Crystal & Symmetry & Case & Theory & Remark & Result \\
\hline
VN & P-6m2, No. 187 & vacancy-mediated Ag diffusion, substituting for N, as a complex with a vacant N site & DFT-r2SCAN & - & Bader charge of Ag (at the transition state) -0.64 e; magnetic moment of Ag (at the transition state) 0 μB; relaxation volume (at the transition state) 18.6 Å³; shortest Ag-V distance (at the transition state) 2.25 Å; shortest Ag-N distance (at the transition state) 2.62 Å \\
single Ag interstitial in H-free a-SiOC containing 9% C & - & charge state 0, averaged over the lowest-energy site in each cell & DFT-r2SCAN & the glass is a bond-switching model & Bader charge of Ag 0.28 e; net spin moment 1 μB \\